First-principles data

SrN (C2/m) by v2-sregTM → calculated band gap 0.00 eV
C2H6Cl5TaTe (Cmc21), [010]–[001] shear strain: +3.6% by revPBE0 → calculated band gap 3.57 eV
Cs3Ag2I (P4/mmm), +1.5% uniaxial strain along [100] by vdW-DF-cx → calculated band gap 0.44 eV
Cd2Ca3Ge4 (C2/m), at the lattice parameters of Ca3In2Ge4 by WC → calculated band gap 0.00 eV
Cr4Mo3 (C2/m), on the lattice of Ti4Mo3 by DFT (LDA) → calculated band gap 0.00 eV
InBi (indium bismuthide) (C2/m) by MS0 → calculated band gap 0.00 eV
BiMn2Na3O6 (C2) by DFT-HSE06 → calculated band gap 2.34 eV
C7H5P (Pc), at the lattice parameters of C7H5As by HSE06+D3 → calculated band gap 3.88 eV
VBiCl6 (R-3), [0001] axis strained uniaxially by +2% by DFT-HSE06 (remark: doubtful) → calculated band gap 2.55 eV
VOF2 (vanadyl difluoride) (Imm2), moments aligned ↑↑↓↓ by rev-vdW-DF2 → calculated band gap 0.57 eV
C4HClN2S2 (P21/c), at 0.5 GPa by HSEsol → calculated band gap 2.26 eV
MnB2 (manganese diboride) (P6/mmm), [0001] axis strained uniaxially by +1.2% by DFT-HSE06 → calculated band gap 0.00 eV; vs measured: unstrained MnB2 (P6/mmm): band gap 0 eV (a metal, no gap)
Hf2Nb3N4 (P-3m1) by DFT-PBEsol → calculated band gap 0.00 eV
C4HP5 (P21/c) by HISS (remark: doubtful: a missing or small moment may come from starting with too little spin, or none) → calculated band gap 0.00 eV
PdCo2Fe9 (P4/mmm) by HSEsol → calculated band gap 0.00 eV
C4H6O4 (P21/c) by DSH → calculated band gap 8.56 eV
BiPTe2S4 (P1), at 2 GPa by DFT-r2SCAN (remark: doubtful: the cells may differ in a second way, such as a distortion that only some of them made, so their differences needn't come from the stated change) → calculated band gap 1.08 eV
Al2In3P3Sb2 (Imm2) by GW (G0W0@HSE06) → calculated band gap 1.34 eV
ordered AlAs0.375Sb0.625 (R3m), R3m ordering, 25% unlike pairs by DFT-HSE06 → calculated band gap 1.27 eV
Ga5FeOs4 (P4/mmm), +1.6% (110) biaxial strain by DFT-r2SCAN → calculated band gap 0.00 eV
Ni5Fe2Mn (Cmmm) by r²SCAN-L → calculated band gap 0.00 eV
K2SiAsP (Ima2), [001] axis strained uniaxially by -0.8% by r²SCAN50 → calculated band gap 4.03 eV
Zr3HfSb2P2 (P3m1), -1% (10-10) biaxial strain by HSE12s+SOC → calculated band gap 0.00 eV
C7H5As (Pc) by B1WC → calculated band gap 3.43 eV
ordered GaSb0.5P0.5 (Pmc21) by DFT-r2SCAN → calculated band gap 0.52 eV
AlGaPAs (Cm), at the lattice parameters of InAlPAs by DFT-r2SCAN → calculated band gap 1.28 eV
ZnCdBeSe3 (Imm2), [010] axis strained uniaxially by -3.6% by DD-r²SCANH → calculated band gap 2.55 eV
Ruddlesden–Popper Nb2SrLi2O7 (I4/mmm), -1% (001) biaxial strain by GW (G0W0@PBE) → calculated band gap 3.04 eV
Fe5Ge (P-3m1) by DFT-r2SCAN → calculated band gap 0.00 eV
Al3GaInP5 (R3m) by SCAN → calculated band gap 1.44 eV
Pd2Ni (I4/mmm), spins ferromagnetic by DFT-HSE06 → calculated band gap 0.00 eV
Hf3Sn (Pm-3m) by OFR2 → calculated band gap 0.00 eV